CoAl2Nb (Fmmm, no. 69); MACE-MPA-0 (machine-learned potential); formation energy referenced to the I4/mmm phases of NbAl3 and NbCo3 180.7 meV per atom